At the r2SCAN+SOC level, Ta₂CoAl₃ (R3̄m) shows a volume of 14.5 Å3/atom.
At the DFT-PBEsol level, CdGdPtGe2 (F222) shows a volume of 19.2 Å3/atom.
According to DFT-PBEsol, Cd₄ZnS₄Se (R3m) has a volume of 24.2 Å3/atom.
According to PET-OMat-S (machine-learned potential), RuCoNiAl₃ (P4mm) (remark: without LO-TO splitting) has a top zone-centre optical mode of 368 cm-1.
At the DFT-r2SCAN level, W₂Mo₂GeSi₇ (P4mm) shows a calculated energy gap of 0.00 eV.
At the WC level, CdSnO₃ (P2₁/m) shows a ΔE_f of -1.38 eV per atom.
According to DFT-PBEsol, Li3MoO3F3 (R3) (at 6 GPa) (remark: without LO-TO splitting) has a top zone-centre optical mode of 938 cm-1.
According to HSE12s, Sc₂Pd₂LiAu (Amm2) has a DOS within ~0.2 eV of E_F of 0.540 states/eV per atom.
According to DFT (LDA), Sn₂GePb₅ (P3m1) has a volume of 35.5 Å3/atom.
According to DFT-r2SCAN, MgTaCo₂ (P4/mmm) has a DOS within ~0.2 eV of E_F of 0.472 states/eV per atom, a Fermi-surface average of v_F of 3.904 10⁵ m/s, a spin polarization near E_F of 39.28 % and a highest spin moment of any atom of 1.008 μB.
At the SevenNet-l3i5+D3(BJ) (machine-learned potential) level, Hf₂PtSe₃STe₂ (Cm) (+2% (001) biaxial strain) shows a minimum optical phonon frequency ω_min at the Γ point (imaginary modes negative) of 37.86 cm-1.
At the DD-RSH-CAM level, In₃GaTe₂SeS (Cm) (+6.75% [001]/[010] shear strain) shows a calculated energy gap of 1.45 eV.
At the PET-OMat-S (machine-learned potential) level, HfTaZn₂ (P4/mmm) (remark: without LO-TO splitting) shows a top zone-centre optical mode of 197 cm-1.
According to DFT-HSE06, ScNi4Al (Cmmm) has a θ_D from elastic constants of 475.0 K.
At the PET-OMat-S (machine-learned potential) level, Ga₄NP₂Sb (Pmm2) shows an incompressibility of 73 GPa.
At the DFT-PBEsol level, CuTiSn (P6₃mc) shows a ρλ product along [001] of 10.80 10⁻¹⁶ Ω m².